Simulation summary

amorphous HfO2 with 6.7 OH per nm², reaction O-H* + Si(nPr)Cl3 → O-Si(nPr)Cl2* + HCl (Si(nPr)Cl3 = trichloro(propyl)silane), 1.19 nm² cell by ωB97M-V//r²SCAN+rVV10 (remark: r2SCAN+rVV10 missed its lab check on barriers; a higher saddle may lie on the way; includes a rearrangement of the surface; one patch of a glass that a learned potential made; other bonds change too; the saddle may be that of another motion) => activation barrier relative to the adsorbed state 0.37 eV
a-SiO2 (4.1 OH/nm²), reaction O-[C3H9Si]* + AlHMe2 → O-AlHMe* + [C3H9Si]Me (AlHMe2 = hydridodimethylaluminium) at a full inhibitor layer of (dimethylamino)trimethylsilane (bound by SiMe3(NMe2) + H* → SiC3H9* + C2H7N; 2.8 per nm²), slab cell with a surface area of 1.45 nm² by r²SCAN+rVV10 (remark: not checked against measurements; one patch of a glass that a learned potential made; the slab has a lower form) => TS energy relative to separated reactants 0.52 eV, activation barrier relative to the adsorbed state 1.33 eV, ΔE_rxn (separated reactants → adsorbed products) -0.67 eV, reaction energy from the separated reactants to the separated products -1.18 eV
pristine Ru(0001), tricarbonyl(trimethylenemethane)ruthenium adsorbed on a full inhibitor layer of butanoic acid (bound by nPrCOOH → C4H7O2* + ½ H2; 6.3 per nm²), less one molecule per cell,, slab cell with a surface area of 1.57 nm² by rev-vdW-DF2//r²SCAN+rVV10 (remark: not checked against measurements) => molecular ΔE_ads (negative for binding) -0.29 eV
clean TiN(100), reaction SiMe2(C2H4CF3)(NMe2) → C7H15F3NSi* + H* (by C-H scission, on the surface's metal atoms; SiMe2(C2H4CF3)(NMe2) = (dimethylamino)dimethyl(3,3,3-trifluoropropyl)silane), slab cell with a surface area of 1.16 nm² by RPBE//r²SCAN+rVV10 (remark: r2SCAN+rVV10 missed its lab check on barriers) => activation barrier relative to the adsorbed state 1.79 eV, TS energy relative to separated reactants 2.68 eV